Computed values

- zinc-blende GaAs [F-43m], W on Ga's site, net spin 2 μB at charge +1 and 1 μB at charge 0: DD-r2SCAN + one-dimensional multiphonon theory with HSE06 coupling (remark: the spin is unsure; other routes probably dominate; such values missed their lab check badly, and real capture can be far faster) σn (direct multiphonon, 300 K, q = +1) 2.5e-22 cm²
- monoclinic hafnium dioxide [P2_1/c, No. 14], Hf-site La adjacent to Hf-site W (La_Hf–W_Hf), charge -2, spin 3/2, about C1 symmetry, nucleus: Hf with 7 O at 2.04 to 2.23 Å, 3.35 Å from the atom with the most spin: DD-PBE0 on HSE06 geometries (remark: hardly checked against measurements for such a metal; the isotropic part lacks core polarization) ¹⁷⁷Hf isotropic hyperfine parameter a_iso 4.83 MHz, dipolar ¹⁷⁷Hf hyperfine coupling constant T (A∥ = a_iso + 2T) -0.12 MHz
- the reaction CoCl2* → CoCl* + Cl* on Co/Si-terminated CoSi(100) precovered with 8.5 Cl per nm², 1.17 nm² cell: rev-vdW-DF2 (remark: this method puts whole depositions too far uphill; the surface itself rearranges; the layer rearranges into a higher form than its reference, and a lower one may exist; an adsorbed state may be short-lived; the products may have a lower form, or attract) reaction energy with each species adsorbed separately 0.50 eV
- a-GaZnO (Ga:Zn = 2:1), Zn atom (bonded to 4 O at 1.91 to 2.13 Å), no defects, quench #6: LAK on r2SCAN geometries (remark: such values missed their lab check; a learned potential made the glass; the sign means little, as η is near 1) C_Q (e²qQ/h) of ⁶⁷Zn 33.8 MHz
- bare monoclinic ZrO2(001), ordered monolayer of C6H6O (R-OH → RO* + H*, R = phenyl, H* on a surface anion): BEEF-vdW on rev-vdW-DF2 geometries (remark: this kind of calculation missed its lab check) packing density with the lower energy per molecule (2.48 vs. 3.73) 2.48 molecules/nm²
- silicon-I, substitutional Cl dopant (Cl_Si), q = +2, 1 unpaired spin, defect density 1e20 cm⁻³, without phonon-carrier scattering: r2SCAN + T-matrix and Boltzmann transport (remark: this method missed its lab check on dopants that give free carriers; leaves out scattering by the defect's spin or reorientation; rough, as an atom is too loosely held to be harmonic; its structure depends on the supercell's size) average defect scattering rate of 1 THz phonons from the force-constant difference alone 9.6 ns⁻¹, average defect scattering rate of 1.5 THz phonons from the force-constant difference alone 820 ns⁻¹, average defect scattering rate of 2 THz phonons from the force-constant difference alone 32 ns⁻¹, average defect scattering rate of 3 THz phonons from the force-constant difference alone 96 ns⁻¹, average defect scattering rate of 4 THz phonons from the force-constant difference alone 180 ns⁻¹, average defect scattering rate of 6 THz phonons from the force-constant difference alone 110 ns⁻¹
- O2* → 2 O* over hfac-covered Rh(111) at an hfac density of 1.3 nm⁻², 1.57 nm² cell, hfac: hexafluoroacetylacetonate: rev-vdW-DF2 (remark: this method missed its lab check on clean surfaces' barriers) activation energy from the adsorbed reactant 0.13 eV, Ea of the reverse step, with the products adsorbed apart as the reference 2.75 eV
- rutile GeO2 [P42/mnm], vanadium (V, which isn't a vacancy) on Ge's site, charge 0, spin 1/2, about D2h symmetry, nucleus: V with 6 O at 1.91 to 1.92 Å, part of the defect and with the most spin: r2SCAN on HSE06 geometries local spin population from Voronoi analysis 0.984 electrons